First-principles data

Within CCSD(T)//ωB97X-D3(BJ), the gas-phase dissociative ionization e⁻ + Pt(CO)2(NH3) → Pt(CO)(NH3)⁺ + CO + 2 e⁻ (remark: not checked against measurements) is found to have a thermochemical threshold energy at 0 K of 8.47 eV. Within B2GP-PLYP-D3(BJ)//ωB97X-D3(BJ), the gas-phase dissociative ionization e⁻ + Mg(NEt2)(OH) → Mg(NEt2)⁺ (rearranged) + OH + 2 e⁻ (remark: not checked against measurements) is found to have a thermochemical threshold energy at 0 K of 11.28 eV. Within B2GP-PLYP-D3(BJ)//ωB97X-D3(BJ), the gas-phase dissociative ionization e⁻ + Cu(OtBu) → Cu + OtBu⁺ (rearranged) + 2 e⁻ (remark: not checked against measurements) is found to have a thermochemical threshold energy at 0 K of 8.52 eV. Within r2SCAN-D4//ωB97X-D3(BJ), the formation of the Mo(OH)⁺/Cl⁻ ion pair in electron collisions with free MoCl(OH) molecules (remark: not checked against measurements) is found to have a thermochemical threshold energy at 0 K of 8.42 eV. the gas-phase dissociative ionization e⁻ + InMeEt → InEt⁺ + CH3 + 2 e⁻ was studied in B2GP-PLYP-D3(BJ)//ωB97X-D3(BJ) (remark: not checked against measurements), where its thermochemical threshold energy at 0 K equals 7.93 eV. the I-loss channel forming VI⁻ in DEA to gaseous VI2 was studied in r2SCAN-D4//ωB97X-D3(BJ) (remark: not checked against measurements; a ground state's spin is unsure), where its thermochemical threshold energy at 0 K equals 2.34 eV. dissociative electron attachment to gas-phase CoH(CO)2 producing CoH(CO)⁻ and CO was studied in B2GP-PLYP-D3(BJ)//ωB97X-D3(BJ) (remark: not checked against measurements; the double hybrid and the other functionals disagree), where its thermochemical threshold energy at 0 K equals 0.57 eV. Within ωB97M-V//ωB97X-D3(BJ), the gas-phase dissociative electron attachment e⁻ + GaMe2(NC4H8) → GaMe(NC4H8)⁻ + CH3 (ligand: pyrrolidino) (remark: not checked against measurements) is found to have a thermochemical threshold energy at 0 K of 1.99 eV. the gas-phase ion-pair formation e⁻ + AlH(iBu) → AlH⁻ + iBu⁺ (rearranged) + e⁻ was studied in CCSD(T)//ωB97X-D3(BJ) (remark: not checked against measurements), where its thermochemical threshold energy at 0 K equals 8.14 eV. Within B2GP-PLYP-D3(BJ)//ωB97X-D3(BJ), the gas-phase dissociative electron attachment e⁻ + SnMe3(NHMe) → SnMe3 + NHMe⁻ (remark: not checked against measurements) is found to have a thermochemical threshold energy at 0 K of 2.61 eV. Within ωB97M-V//ωB97X-D3(BJ), dissociative electron capture by BiO yielding Bi⁻ + O in the gas phase (remark: not checked against measurements) is found to have a thermochemical threshold energy at 0 K of 2.38 eV. the gas-phase dissociative ionization e⁻ + AlMe(CF3) → AlMe⁺ + CF3 + 2 e⁻ was studied in ωB97M-V//ωB97X-D3(BJ) (remark: not checked against measurements), where its thermochemical threshold energy at 0 K equals 9.54 eV. the gas-phase DEA process e⁻ + Mg(OH) → Mg + OH⁻ was studied in r2SCAN-D4//ωB97X-D3(BJ) (remark: not checked against measurements), where its thermochemical threshold energy at 0 K equals 1.63 eV. the gas-phase ion-pair formation e⁻ + Ti(OEt) → Ti⁺ + OEt⁻ + e⁻ was studied in r2SCAN-D4//ωB97X-D3(BJ) (remark: not checked against measurements; a ground state's spin is unsure), where its thermochemical threshold energy at 0 K equals 9.12 eV. the gas-phase ion-pair formation e⁻ + W(tBu)Cl5 → W(tBu)Cl4⁺ + Cl⁻ + e⁻ was studied in r2SCAN-D4//ωB97X-D3(BJ) (remark: not checked against measurements; a ground state's spin is unsure), where its thermochemical threshold energy at 0 K equals 6.20 eV. Within ωB97M-V//ωB97X-D3(BJ), the gas-phase dissociative ionization e⁻ + GeH2I → GeH2 + I⁺ + 2 e⁻ (remark: not checked against measurements) is found to have a thermochemical threshold energy at 0 K of 12.02 eV.